{"formula": "YGa3N4", "sg": "Pm", "case": "on the lattice of InGa3N4", "xc": "GLLB-SC", "calculated minimum vertical band gap [eV]": 2.977}
{"formula": "PtNi3Cu2Al4", "sg": "P3m1", "xc": "PBEsol", "cell parameter a [Å]": 4.004, "c lattice constant [Å]": 9.810, "ρ [g/cm3]": 7.388, "mean distance to the closest neighbouring atom [Å]": 2.388, "minimum first-shell coordination distance d_min of Pt [Å]": 2.525, "distance from platinum to the furthest atom in its first coordination sphere [Å]": 2.766}
{"formula": "beta-Sn3N4", "sg": "P63/m", "xc": "r2SCAN", "V/N [Å³/atom]": 17}
{"formula": "CuIn4AuSn4", "sg": "C2", "case": "+1.5% biaxial strain in the (001) plane", "xc": "PBEsol", "V/N [Å³/atom]": 24}
{"formula": "CrNbCN", "sg": "R3m", "xc": "PBEsol", "remark": "doubtful: it includes the strain energy of another functional's geometry", "E_form [eV per atom]": -0.6}
{"formula": "AgNiPbO4", "sg": "Imma", "xc": "PBE+U", "cell parameter a [Å]": 6.178, "b lattice parameter [Å]": 6.794, "c lattice constant [Å]": 8.985}
{"formula": "Sn2Si3", "sg": "Imm2", "xc": "MACE-MPA-0 (machine-learned potential)", "V/N [Å³/atom]": 26}
{"formula": "hcp Ru", "sg": "P63/mmc", "case": "at 6 GPa", "xc": "PBEsol", "electronic DOS in a window of about ±0.2 eV centered on the Fermi energy [states/eV per atom]": 0.766, "Fermi-surface average of v_F [10⁵ m/s]": 6.806}
{"formula": "alpha-W2C", "sg": "P-3m1", "case": "+1.6% biaxial strain in the (0001) plane", "xc": "r2SCAN", "electronic DOS in a window of about ±0.2 eV centered on the Fermi energy [states/eV per atom]": 0.438, "Fermi-surface average of v_F [10⁵ m/s]": 7.198, "total energy per atom referenced to zero strain [meV atom⁻¹]": 8.921, "mean in-plane stress (negative in compression) [GPa]": 7.162}
{"formula": "ordered MoS1.5Te0.5", "case": "isolated sheet, +1.5% biaxial strain in its plane", "xc": "r2SCAN", "harmonic mean of the directional hole effective masses [m0]": 2.658, "total energy per atom referenced to zero strain [meV atom⁻¹]": 6.102, "avg. in-plane σ_2D (tension > 0) [N/m]": 2.198}
{"formula": "face-centered cubic Tc", "experimental value": "Tc (hcp, P63/mmc): bulk modulus = 281 GPa (polycrystal, 298 K)", "xc": "PBE", "K_0 [GPa]": 300}
{"formula": "Cd4S3Se", "sg": "C2/m", "xc": "PBE", "calculated bandgap energy [eV]": 0.0}